First-principles data

Compound & Case & Theory & Remark & Result \\
\hline
gaseous SiCl2(NHMe2) & name: dichloro(dimethylamine)silicon & binary-encounter-Bethe (BEB) theory on G0W0 levels//ωB97X-D3(BJ) & this method missed its lab check & total electron ionization (EI) cross-section maximum 19.3 Å² \\
substitutional Si on Ru sites at the Σ3 (112)[1-10] STGB in CsCl-structured RuAl & solute coverage of 1.15 nm⁻² & RPBE & not checked against measurements & segregation energy at the most favourable site relative to the corresponding bulk RuAl site, negative if bound -0.72 eV \\